| Crystal | Symmetry | Case | Functional | Remark | Result |
|---|---|---|---|---|---|
| lead calcium titanium oxide PbCaTi$_{2}$O$_{6}$ | P4/mmm | - | optB86b-vdW | doubtful | direction-averaged hole mass m$_{h}$ (harmonic mean) 1.423 mₑ |
| Sn2OF2 | C2/m | -2.25% uniaxial strain along [001] | rev-vdW-DF2 | doubtful | direction-averaged hole mass m$_{h}$ (harmonic mean) 0.996 mₑ |
| hafnium titanium sulfide HfTiS$_{4}$ | P$\bar{4}$m2 | - | PW91 | doubtful: the gap is so narrow that the bands may be inverted | direction-averaged hole mass m$_{h}$ (harmonic mean) 0.280 mₑ |
| In$_{8}$Te$_{2}$Se$_{5}$S | - | 2D sheet, +1.5% uniaxial strain in its plane, at right angles to a shortest lattice vector | DFT (PBEsol) | - | direction-averaged hole mass m$_{h}$ (harmonic mean) 0.266 mₑ; strain energy per atom 1.138 meV atom⁻¹; uniaxial stress (tension positive) 0.704 N/m |
| Zn2Al3InSe8 | C2 | - | DFT (PBE) | doubtful | direction-averaged hole mass m$_{h}$ (harmonic mean) 0.352 mₑ |
| bismuth telluride Bi$_{2}$Te$_{3}$ | - | 2D sheet | DFT (PBE) | - | direction-averaged hole mass m$_{h}$ (harmonic mean) 0.564 mₑ |
| tungsten selenide WSe$_{3}$ | P4/ncc | -1% biaxial strain in the (001) plane | PBE+D3(BJ) | - | direction-averaged hole mass m$_{h}$ (harmonic mean) 0.825 mₑ; strain energy per atom 2.398 meV atom⁻¹; average in-plane stress (tensile positive) -1.359 GPa |
| TiGeSiO$_{6}$ | P2 | - | mBJ | doubtful | direction-averaged hole mass m$_{h}$ (harmonic mean) 3.594 mₑ |
| Al6PAs2Sb3 | P3m1 | - | DFT (PBEsol) | - | direction-averaged hole mass m$_{h}$ (harmonic mean) 0.256 mₑ; G$_{VRH}$ 33.64 GPa; modulus of elasticity (Hill average) 85.60 GPa; elastic stiffness coefficient c$_{11}$ 112.6 GPa; elastic stiffness coefficient c$_{12}$ 39.08 GPa |
| Al3SbAs2 | P3m1 | - | DFT (PBE) | - | direction-averaged hole mass m$_{h}$ (harmonic mean) 0.217 mₑ |
| CsPbClBr2 | P4/mmm | - | DFT (PBE) | - | direction-averaged hole mass m$_{h}$ (harmonic mean) 0.183 mₑ |
| Pb3Ti2SnO9 | Pm | +1% biaxial strain in the (001) plane | PBE+U | - | direction-averaged hole mass m$_{h}$ (harmonic mean) 0.607 mₑ |